Computed values

| compound | case | method | remark | atoms-in-molecules (AIM) charge on O in the ground state [e] | atoms-in-molecules (AIM) charge on O with the core vacancy present and its charge counted [e] |
|---|---|---|---|---|---|
| hydroxylated monoclinic HfO2(-111), with 2.3 terminal OH and 2.3 bridging OH per nm² | surface O atom (bonded to Hf, and to Zr of the adsorbate; accepting an H bond from O; level with the adsorbate-free surface's top heavy atom) beside the adsorbed product of the step O-H* + ZrCp(NMe2)3 → O-Zr(C5H5)(NMe2)2* + HNMe2, coverage 0.76 per nm² | r2SCAN on r2SCAN+rVV10 geometries | the product may have lower forms | -1.24 | -0.77 |